Calculated properties

[r2SCAN+D3(BJ)] chromium(IV) oxide (CrO2) [R3m, No. 160]: lowest optical-branch frequency at the BZ center (negative for an imaginary mode) = 481.9 1/cm
[MACE-MPA-0+D3(BJ) (machine-learned potential)] phosphonium bromide (PH4Br) [P4/nmm, No. 129], +4.5% shear strain between [100] and [001]: lowest optical-branch frequency at the BZ center (negative for an imaginary mode) = 68.56 1/cm
[r²SCAN] cadmium mercury zinc sulfide CdHgZn4S6 [P3m1, No. 156]: lowest optical-branch frequency at the BZ center (negative for an imaginary mode) = 22.58 1/cm
[PET-OMat-S+D3(BJ) (machine-learned potential)] ScGeTe3 [P-31m, No. 162]: lowest optical-branch frequency at the BZ center (negative for an imaginary mode) = 51.29 1/cm